DFT results

- ordered Hf$_{0.5}$Zr$_{0.5}$O$_2$ (No. 7), N-for-O substitution (N$_{\mathrm{O}}$), C1-symmetry defect of charge +3 at a 3-fold coordinated oxygen site, polar orthorhombic structure with alternating (001) layers of hafnium and zirconium: RPBE at r2SCAN's lattice (remark: the structure may be metastable in r2SCAN) average distance between the defect N atom and 2 neighboring O atoms 1.460 Å